[BEEF-vdW] CaLaGaSi in Amm2, Sn_Si, substitution level 1/7 (remark: doubtful: it includes the strain energy of another functional's geometry): substitution energy E_sub = 0.0 eV
[hybrid DFT (HSE06)] Pb3SeTe2 (001) in P4/nmm, 18.8 Å thick film: ⟨dNN⟩ = 3.017 angstrom, slab thickness d between the centres of the outermost atoms = 15.99 angstrom, minimum nearest-neighbour distance = 2.904 angstrom
[DFT (r2SCAN)] trigonal BaSi2 (11-20) in P-3m1, 10.1 Å thick film: work function φ = 3.0 eV
[DFT (r2SCAN)] VMo in Pmmn: electronic DOS in a window of about ±0.4 eV centered on the Fermi energy = 0.829 states/eV per atom
[SevenNet-0 (machine-learned potential)] Hf2TaAu in P4/mmm, Mo_Ta, substitution level 1/8: substitution energy E_sub = -0.6 eV
[MS-PBEl] In3SbSe2 in I4/mmm (remark: doubtful): electronic DOS in a window of about ±0.4 eV centered on the Fermi energy = 0.288 states/eV per atom
[GAM] BaSrGe3 in C2/c, Bi_Ge (site 2 of 3), substitution level 1/18: electronic DOS in a window of about ±0.4 eV centered on the Fermi energy = 0.481 states/eV per atom
[DFT (LDA)] Y4SbBi3 in P2/c, As_Bi (site 3 of 3), substitution level 1/12 (remark: doubtful: it includes the strain energy of another functional's geometry): substitution energy E_sub = -1.0 eV